{"formula": "cubic Ir6RuV", "sg": "Fm-3m", "xc": "r2SCAN meta-GGA", "crystal density [g/cm3]": 19.43, "formation energy ΔEcp relative to the most competing phases [meV per atom]": 23, "cohesive energy [eV/atom]": 6.99, "DOS at the Fermi level [per eV per atom]": 0.65}
{"formula": "tetragonal In5HgZrLu", "sg": "P4/mmm", "case": "spin-orbit: if heavy", "xc": "Eliashberg theory (on r2SCAN's linear response, with PBEsol's spin-orbit correction)", "intrinsic coherence length ξ0 (r²SCAN, SOC-corrected where applicable) [nm]": 683, "λ⟨ω²⟩ [meV²]": 75}